DFT results

compound; space group; case; theory; remark; ¹⁷O Fermi contact term [MHz]; ¹⁷O anisotropic hfi parameter (A∥ − a)/2 [MHz]
α-quartz SiO2; P3221; C on O's site next to interstitial F, charge 0, spin 1/2, about C1 symmetry, nucleus: O with 2 Si at 1.61 Å, 2.77 Å from the atom with the most spin; r2SCAN on HSE06 geometries; in a test radical the isotropic part was over 25% off the all-electron value; -7.33; -3.13